Simulation summary

Within B3PW91, Lu2AsPO8 (I-4m2) is found to have a computed band gap Eg of 6.5 eV. LaNiAuGa (R3m) was studied in rev-vdW-DF2, where its N(E) within ~0.2 eV of EF equals 0.656 states/eV per atom and its mean carrier speed at the Fermi energy equals 4.399 10⁵ m/s.